Simulation summary

r2SCAN predicts that arsenic substituting for silicon at the Σ3 (112)[1-10] symmetric tilt grain boundary in fluorite CoSi₂ (substituting for Si 1.2 Å from the boundary plane, one solute atom per 1.04 nm²) (remark: not checked against measurements) has a segregation energy from a substitutional site in bulk CoSi2 (negative if bound) of 0.00 eV.

r2SCAN+rVV10 predicts that an isolated slab with 8 metal-atom layers built from bulk ferroelectric Pca21 Hf₀.₅Zr₀.₅O₂ in the (110) orientation (polar axis c, Hf and Zr in alternate planes, at -3% biaxial strain, bare) (remark: not checked against measurements; it may have no barrier to the lower form; only metastable) has a mean cation Bader charge in cation layer 1 (counted from the surface, mean of both faces) of 2.58 e, a mean cation Bader charge in cation layer 2 (counted from the surface, mean of both faces) of 2.64 e, a mean cation Bader charge in cation layer 3 (counted from the surface, mean of both faces) of 2.66 e and a mean cation Bader charge in cation layer 4 (counted from the surface, mean of both faces) of 2.66 e.